Relaxed structures from a DFT study of N on P's site at the In core of the 30° Shockley partial in InP (F-43m)

They can include metastable forms and reference structures, such as a clean host or a free molecule. Learned potentials proposed many of the starting structures, and made any amorphous part.

The defect in the dipole's cell (In288NP287, charge +1, net moment 1 μB), relaxed in r2SCAN:
576
Lattice="22.3452 -20.4671 0.9988 21.172 20.4671 -0.9253 0 0 16.707" pbc="T T T"
P 13.005 9.789 -0.402
P 27.517 9.776 -0.256
In 15.433 10.632 -0.274
In 29.915 10.633 -0.344
P 15.463 13.197 -0.251
In 17.973 3.838 -0.15
P 17.897 6.39 -0.223
P 25.151 6.373 -0.189
In 20.317 7.227 -0.188
In 27.555 7.222 -0.249
P 20.286 9.783 -0.206
In 22.7 10.628 -0.203
P 22.699 13.185 -0.166
In 17.889 14.044 -0.173
In 25.106 14.034 -0.201
P 22.825 2.968 -0.1
In 25.23 3.819 -0.126
P 17.956 16.605 -0.078
P 25.129 16.589 -0.118
In 20.383 17.469 -0.059
In 15.862 0.443 0.039
In 22.955 0.416 0.04
P 13.523 -0.479 0.142
P 18.301 -3.829 0.21
In 20.709 -2.982 0.177
In 13.55 -3.034 0.295
In 28.009 -2.98 0.252
P 30.528 -7.225 0.398
P 32.96 -3.731 0.381
In 11.178 -6.567 0.483
In 32.943 -6.319 0.493
P 11.228 -4.051 0.494
P 8.741 -7.292 0.618
In 6.347 -3.011 0.736
In 35.391 -2.923 0.817
P 6.389 -0.446 0.872
In 4.055 0.466 0.991
P 42.942 -0.438 1.103
In 33.506 1.061 1.112
P 35.648 -0.365 1.216
In 40.548 0.428 1.173
P 4.399 3.002 1.243
In 6.854 3.83 1.305
P 6.918 6.388 1.422
In 35.682 3.873 1.505
P 35.934 6.417 1.542
P 9.974 -0.638 1.632
N 33.581 3.22 1.65
In 9.357 7.203 1.62
P 11.893 2.921 1.72
In 31.162 7.29 1.71
P 31.137 9.83 1.734
In 11.794 10.668 1.668
In 14.304 3.826 1.849
P 14.245 6.383 1.768
P 28.773 6.395 1.832
P 16.653 9.789 1.825
In 26.313 10.627 1.839
In 28.819 3.837 1.886
P 21.528 6.378 1.908
In 16.67 7.23 1.855
In 23.938 7.224 1.896
P 23.906 9.779 1.884
In 19.075 10.631 1.881
P 19.092 13.191 1.916
P 26.306 13.182 1.874
In 21.508 14.043 1.933
P 19.191 2.978 1.96
P 26.434 2.968 1.971
In 21.604 3.823 1.976
P 21.564 16.602 2.023
In 23.976 17.466 1.997
P 24.193 -0.441 2.128
P 31.532 -0.316 2.129
In 12.244 0.41 2.145
In 19.353 0.429 2.141
In 26.592 0.416 2.101
In 21.922 -16.615 2.245
P 16.952 -0.425 2.189
P 19.508 -17.48 2.289
P 22 -14.058 2.332
In 24.419 -13.206 2.34
In 21.995 -6.394 2.343
P 21.936 -3.838 2.269
In 17.106 -2.978 2.302
In 24.349 -2.994 2.28
In 17.178 -13.214 2.385
P 17.191 -10.655 2.421
P 24.449 -10.645 2.373
In 19.601 -9.801 2.373
In 26.871 -9.795 2.42
P 19.583 -7.243 2.359
P 26.875 -7.23 2.391
In 14.755 -6.401 2.447
P 14.712 -3.845 2.41
P 29.283 -3.794 2.367
In 31.706 -2.877 2.424
In 29.298 -6.366 2.465
In 9.963 -3.103 2.477
P 31.726 -10.687 2.566
In 12.377 -9.812 2.564
P 12.359 -7.264 2.608
P 34.16 -7.219 2.604
In 7.536 -6.442 2.715
In 36.59 -6.389 2.818
P 7.56 -3.889 2.775
In 7.821 0.428 2.802
P 36.635 -3.816 2.896
In 39.085 -2.995 3.006
P 2.966 -0.44 3.099
P 39.286 -0.436 3.229
In 0.579 0.436 3.157
In 36.909 0.472 3.298
P 8.132 2.928 3.378
P 37.011 3.021 3.517
In 32.518 3.844 3.479
In 34.768 7.278 3.645
In 10.591 3.723 3.748
P 10.583 6.308 3.731
P 32.385 6.396 3.744
In 13.001 7.211 3.838
P 13.005 9.787 3.776
In 29.929 10.654 3.832
P 30.111 3.015 3.932
In 27.556 7.241 3.915
P 27.527 9.794 3.919
In 15.429 10.642 3.901
P 15.45 13.211 3.919
P 15.53 2.972 3.975
In 17.958 3.819 4.033
In 25.223 3.827 4.049
P 17.89 6.376 3.956
P 25.155 6.381 3.983
In 20.31 7.222 3.992
P 20.288 9.781 3.971
In 22.702 10.632 3.976
P 22.716 13.192 4.011
In 17.879 14.044 4.002
In 25.126 14.049 3.977
In 30.151 0.471 4.115
P 22.823 2.971 4.074
P 17.935 16.605 4.093
P 25.189 16.611 4.058
In 20.36 17.465 4.117
P 20.589 -0.436 4.215
P 27.787 -0.44 4.219
In 15.664 0.426 4.24
In 22.982 0.42 4.201
P 23.116 -17.474 4.33
In 25.541 -16.614 4.338
In 18.272 -16.61 4.359
P 25.622 -14.057 4.432
In 20.789 -13.205 4.423
P 23.214 -7.239 4.438
In 18.38 -6.394 4.449
P 18.322 -3.84 4.383
P 25.583 -3.838 4.386
In 20.724 -2.989 4.351
In 28.004 -2.99 4.426
P 13.224 -0.434 4.371
P 18.374 -14.056 4.465
In 28.048 -13.213 4.501
P 20.81 -10.646 4.46
P 28.087 -10.649 4.52
In 16.003 -9.8 4.52
In 23.227 -9.798 4.456
P 15.977 -7.249 4.517
In 25.634 -6.397 4.466
In 13.477 -2.985 4.476
P 13.601 -10.653 4.618
In 30.514 -9.804 4.633
P 30.527 -7.227 4.575
P 32.976 -3.753 4.567
In 11.115 -6.357 4.67
In 32.947 -6.342 4.669
P 11.059 -3.767 4.688
P 8.736 -7.261 4.796
In 6.434 -3.004 4.906
In 35.422 -3.007 5.007
P 6.733 -0.443 4.997
In 4.287 0.425 5.134
P 42.855 -0.44 5.278
In 40.467 0.438 5.342
P 35.716 -0.455 5.39
P 4.437 2.98 5.408
In 6.878 3.813 5.463
P 6.928 6.376 5.585
In 35.965 3.909 5.68
P 35.966 6.451 5.73
In 33.542 0.659 5.822
P 33.542 3.141 5.76
In 9.361 7.201 5.788
In 31.168 7.238 5.846
In 11.793 10.664 5.846
P 11.842 2.887 5.929
P 14.231 6.36 5.95
P 31.143 9.792 5.888
In 14.277 3.795 6.038
In 28.852 3.849 6.017
P 28.768 6.396 5.995
In 16.659 7.218 6.03
P 16.648 9.782 5.996
In 26.312 10.619 6.017
P 19.198 2.976 6.135
P 26.455 2.975 6.127
P 21.532 6.376 6.084
In 23.942 7.221 6.073
P 23.905 9.775 6.061
In 19.072 10.627 6.055
P 19.092 13.188 6.085
P 26.301 13.173 6.058
In 21.509 14.042 6.103
In 21.61 3.821 6.154
P 21.569 16.603 6.185
In 23.981 17.476 6.154
P 16.973 -0.436 6.286
P 24.166 -0.443 6.31
P 31.366 -0.445 6.257
In 19.368 0.426 6.277
In 26.554 0.423 6.282
P 19.467 -17.472 6.442
In 21.893 -16.615 6.413
P 21.987 -14.059 6.506
In 24.406 -13.204 6.517
P 24.44 -10.646 6.548
P 19.584 -7.235 6.543
In 21.996 -6.393 6.523
P 14.712 -3.858 6.535
P 21.933 -3.837 6.453
P 29.249 -3.83 6.549
In 17.104 -2.988 6.457
In 24.346 -2.994 6.459
In 17.2 -13.183 6.571
P 17.201 -10.632 6.608
In 19.611 -9.79 6.555
In 26.863 -9.805 6.6
P 26.86 -7.243 6.568
In 14.759 -6.412 6.603
In 29.284 -6.397 6.647
In 31.681 -2.991 6.618
In 12.106 0.403 6.567
P 31.726 -10.689 6.739
In 12.374 -9.825 6.698
P 12.36 -7.278 6.696
P 34.159 -7.226 6.787
In 7.53 -6.456 6.906
In 9.927 -3.103 6.918
In 36.591 -6.401 7.011
P 7.529 -3.909 6.997
P 36.637 -3.834 7.112
In 39.084 -3.004 7.192
P 2.989 -0.428 7.184
In 7.68 0.443 7.23
In 0.592 0.436 7.266
P 39.27 -0.444 7.424
In 36.892 0.458 7.562
P 8.085 2.963 7.581
P 9.932 -0.629 7.743
P 37.084 3.007 7.757
In 34.769 7.292 7.838
In 10.558 3.742 7.944
In 32.344 3.924 7.934
P 10.572 6.321 7.91
P 32.36 6.462 7.946
In 12.995 7.212 8.016
P 13.005 9.786 7.954
In 29.924 10.614 7.994
P 15.562 2.977 8.149
P 29.997 2.997 8.135
P 17.898 6.39 8.131
In 27.559 7.217 8.101
P 20.286 9.782 8.148
P 27.522 9.77 8.095
In 15.432 10.631 8.078
P 15.462 13.197 8.098
In 17.977 3.837 8.207
In 25.243 3.816 8.222
P 25.155 6.37 8.161
In 20.319 7.226 8.168
In 22.701 10.626 8.154
P 22.699 13.183 8.189
In 17.889 14.04 8.176
In 25.106 14.032 8.155
P 25.128 16.588 8.236
In 30.122 0.457 8.313
P 22.834 2.968 8.25
P 17.959 16.6 8.265
In 20.384 17.469 8.289
P 27.755 -0.45 8.374
P 20.546 -0.43 8.4
In 15.864 0.442 8.394
In 22.952 0.415 8.388
P 23.115 -17.474 8.486
In 25.545 -16.618 8.492
In 20.707 -2.983 8.528
P 13.525 -0.48 8.497
In 18.321 -16.613 8.569
P 18.385 -14.056 8.646
P 25.622 -14.062 8.597
In 20.795 -13.204 8.605
P 20.815 -10.647 8.639
In 23.229 -9.801 8.637
P 23.212 -7.244 8.616
In 18.366 -6.386 8.629
In 25.629 -6.403 8.645
P 18.3 -3.83 8.561
P 25.572 -3.846 8.563
In 13.551 -3.036 8.648
In 27.988 -2.996 8.611
In 28.053 -13.229 8.668
P 28.086 -10.663 8.694
In 15.987 -9.788 8.702
P 15.958 -7.233 8.699
P 13.577 -10.623 8.796
In 30.513 -9.814 8.81
P 30.524 -7.239 8.755
In 11.179 -6.57 8.836
P 11.228 -4.054 8.848
P 32.977 -3.763 8.758
In 32.946 -6.347 8.853
P 8.745 -7.307 8.965
In 6.346 -3.013 9.092
In 35.417 -2.931 9.199
P 6.389 -0.448 9.224
In 4.054 0.466 9.341
P 42.933 -0.437 9.437
In 40.537 0.427 9.496
P 35.587 -0.388 9.595
P 4.392 3.001 9.595
In 6.849 3.829 9.659
P 6.915 6.385 9.776
In 35.912 3.897 9.872
P 35.97 6.443 9.907
P 9.973 -0.64 9.987
P 33.509 3.129 10.028
In 9.355 7.199 9.974
In 11.792 10.662 10.026
P 11.892 2.92 10.074
P 14.245 6.382 10.122
In 31.152 7.279 10.057
P 31.139 9.823 10.08
In 14.304 3.825 10.203
P 28.771 6.382 10.186
In 16.67 7.229 10.208
P 16.652 9.789 10.177
P 23.911 9.774 10.238
In 19.074 10.631 10.234
In 26.321 10.619 10.194
P 26.309 13.176 10.227
P 19.203 2.979 10.315
P 26.441 2.965 10.325
In 21.621 3.82 10.335
In 28.835 3.827 10.267
P 21.535 6.375 10.263
In 23.949 7.217 10.254
P 19.09 13.191 10.268
In 21.506 14.043 10.285
In 23.974 17.467 10.35
P 31.267 -0.458 10.388
P 21.561 16.602 10.375
P 16.958 -0.424 10.544
P 24.173 -0.445 10.482
In 12.244 0.408 10.499
In 19.361 0.429 10.498
In 26.567 0.413 10.462
P 19.513 -17.483 10.638
In 21.925 -16.62 10.595
P 21.928 -3.838 10.623
In 24.34 -2.997 10.635
P 21.998 -14.063 10.684
In 17.201 -13.187 10.747
In 24.415 -13.214 10.693
P 24.441 -10.655 10.726
In 19.61 -9.791 10.729
P 26.853 -7.254 10.745
P 19.583 -7.236 10.713
In 21.995 -6.393 10.697
P 29.229 -3.848 10.727
In 17.108 -2.977 10.656
In 33.503 0.676 10.724
P 17.201 -10.635 10.777
In 26.862 -9.814 10.774
In 14.755 -6.401 10.801
In 29.274 -6.407 10.824
P 14.713 -3.845 10.763
In 9.962 -3.106 10.83
In 31.644 -2.964 10.774
P 31.724 -10.691 10.921
In 12.379 -9.817 10.919
P 12.36 -7.268 10.961
P 34.162 -7.228 10.967
In 7.541 -6.455 11.066
P 7.561 -3.899 11.127
In 36.595 -6.403 11.178
In 7.819 0.427 11.156
P 36.656 -3.841 11.264
In 39.103 -3.01 11.361
P 2.963 -0.44 11.446
In 0.575 0.436 11.497
P 39.354 -0.459 11.572
In 36.967 0.381 11.67
P 8.129 2.927 11.731
P 37.088 2.961 11.915
In 34.78 7.273 12.017
In 10.589 3.722 12.101
P 10.582 6.307 12.085
P 32.355 6.507 12.149
P 13.004 9.785 12.134
In 32.39 3.981 12.189
In 12.999 7.21 12.193
In 29.937 10.639 12.19
P 15.533 2.972 12.328
P 30.051 2.96 12.34
P 17.892 6.376 12.308
P 25.166 6.374 12.343
In 20.313 7.222 12.344
In 27.57 7.227 12.285
P 20.288 9.781 12.324
P 27.533 9.783 12.276
In 15.429 10.636 12.257
In 22.704 10.631 12.327
P 15.453 13.202 12.28
In 25.126 14.049 12.329
P 22.845 2.972 12.436
In 17.962 3.819 12.385
In 25.253 3.818 12.422
P 22.715 13.192 12.363
In 17.88 14.038 12.359
P 25.187 16.611 12.41
In 30.125 0.384 12.52
P 17.941 16.597 12.455
In 20.362 17.464 12.472
P 27.739 -0.457 12.58
P 20.597 -0.433 12.575
In 15.667 0.426 12.594
In 22.993 0.42 12.57
P 23.109 -17.474 12.688
In 18.308 -16.623 12.74
In 25.536 -16.616 12.693
P 25.563 -3.85 12.742
P 18.324 -3.836 12.738
In 20.726 -2.986 12.708
P 13.226 -0.434 12.724
P 18.386 -14.063 12.821
P 25.621 -14.059 12.787
In 20.794 -13.207 12.779
P 20.811 -10.648 12.814
In 23.226 -9.802 12.812
P 23.207 -7.244 12.793
In 18.382 -6.39 12.805
In 25.625 -6.407 12.822
In 13.478 -2.985 12.83
In 27.979 -3.001 12.789
In 28.047 -13.214 12.856
P 28.087 -10.651 12.874
In 16.005 -9.793 12.878
P 15.979 -7.243 12.872
P 30.531 -7.229 12.929
P 32.988 -3.734 12.911
P 13.606 -10.653 12.973
In 30.515 -9.804 12.989
In 11.115 -6.359 13.022
In 32.949 -6.321 13.023
P 11.059 -3.768 13.041
P 8.739 -7.272 13.15
In 6.434 -3.006 13.256
P 6.728 -0.444 13.349
In 35.454 -2.97 13.362
In 4.281 0.425 13.487
In 33.597 0.676 13.545
P 42.882 -0.443 13.63
In 40.501 0.437 13.694
P 35.843 -0.469 13.81
P 4.435 2.98 13.763
In 6.876 3.814 13.817
P 6.928 6.377 13.94
In 35.951 3.891 14.027
P 35.979 6.442 14.091
In 9.361 7.203 14.143
In 11.792 10.674 14.2
P 11.842 2.887 14.281
P 33.563 3.122 14.284
P 14.231 6.36 14.303
In 31.16 7.262 14.273
P 31.141 9.811 14.273
In 14.276 3.794 14.39
In 28.888 3.824 14.443
P 21.533 6.376 14.437
P 28.774 6.38 14.371
In 16.659 7.217 14.383
In 23.945 7.22 14.426
P 16.649 9.78 14.352
P 23.906 9.775 14.413
In 19.072 10.627 14.409
In 26.314 10.619 14.368
P 19.092 13.188 14.443
P 26.301 13.173 14.409
P 19.2 2.977 14.487
P 26.477 2.972 14.518
In 21.612 3.822 14.506
In 21.508 14.044 14.457
P 21.568 16.603 14.542
In 23.98 17.476 14.508
P 16.975 -0.434 14.641
P 31.477 -0.374 14.6
In 19.37 0.427 14.633
P 24.184 -0.439 14.682
In 26.581 0.419 14.67
P 19.475 -17.474 14.835
In 21.895 -16.616 14.784
P 21.934 -3.834 14.811
In 17.105 -2.986 14.812
In 24.347 -2.992 14.818
P 21.992 -14.059 14.864
In 17.205 -13.183 14.921
In 24.408 -13.202 14.872
P 24.442 -10.644 14.903
In 19.614 -9.788 14.909
P 19.586 -7.233 14.898
P 26.865 -7.239 14.921
In 21.998 -6.39 14.879
P 14.713 -3.855 14.889
P 29.259 -3.819 14.894
In 31.675 -2.906 14.93
In 12.104 0.403 14.919
P 17.206 -10.631 14.961
In 12.376 -9.819 15.049
In 26.865 -9.801 14.954
P 12.361 -7.273 15.049
In 14.76 -6.409 14.958
In 29.288 -6.383 14.995
P 31.726 -10.687 15.095
P 34.158 -7.215 15.141
In 7.531 -6.458 15.256
P 7.529 -3.91 15.349
In 9.927 -3.103 15.27
In 36.592 -6.401 15.368
P 36.645 -3.839 15.469
In 39.088 -3 15.549
P 2.991 -0.427 15.542
In 0.593 0.436 15.63
In 7.677 0.443 15.582
P 39.352 -0.45 15.79
In 36.985 0.447 15.904
P 8.086 2.963 15.933
P 9.931 -0.629 16.095
P 37.027 3.004 16.149
In 34.767 7.311 16.182
In 10.559 3.742 16.297
P 10.573 6.322 16.263
P 32.384 6.432 16.347
In 12.996 7.215 16.368
P 15.559 2.977 16.501
In 32.508 3.881 16.514
P 30.101 3.002 16.556
In 30.243 0.445 16.697
P 20.549 -0.429 16.757
P 27.841 -0.43 16.75
P 23.122 -17.475 16.851
In 18.272 -16.617 16.948
In 25.55 -16.616 16.85
P 25.59 -3.834 16.918
P 18.383 -14.061 16.999
P 25.626 -14.059 16.952
In 20.793 -13.206 16.96
In 28.056 -13.223 17.023
P 28.09 -10.656 17.048
P 20.816 -10.647 16.993
In 23.231 -9.797 16.991
P 23.22 -7.238 16.97
In 18.368 -6.385 16.983
In 25.639 -6.393 16.999
P 13.579 -10.61 17.148
In 15.992 -9.786 17.054
P 15.96 -7.232 17.053
In 30.515 -9.803 17.164
